Computed values

With r2SCAN, we obtain for an O atom (bonded to 2 In and 2 Zn; 3.20 Å from the defect) at interstitial H (charge -1; as a hydroxyl; nearest metals Zn at 2.5 Å, In at 2.6 Å, Zn at 2.6 Å, In at 3.0 Å and Zn at 3.0 Å) in amorphous InGaZnO4 of low density (4.75 g/cm³) (remark: such values missed their lab check; a learned potential made the glass; it may ionize in a larger cell; metals trap two of the electrons, and in HSE06 such forms are almost never as stable as charge +1) a C_Q (e²qQ/h) of ¹⁷O of 2.91 MHz and an asymmetry parameter η of the electric field gradient tensor of 0.45.